We ran DFT-r2SCAN on the strontium gold arsenide SrAuAs (#187) and found that its V/N is 24.9 Å^3/atom.